Simulation summary

Mo (Im-3m), O_i–S_Mo defect pair, 108-site cell, 2.39 Å separation, no common host neighbours, O with 5 Mo neighbours / r²SCAN / displacement of S from the ideal lattice site: 1.00 angstrom